First-principles data

We ran rev-vdW-DF2 on AlMe2(OiPr) adsorbed on bare TiN(111), ending in Ti (coverage 1.08 per nm², intact) (remark: the program warned about an electronic state; may include a change of the slab's magnetic state; at best metastable, as a reacted form is lower in r2SCAN+rVV10) and found that its d_min(Al_ads-Ti_surf) is 2.65 Å.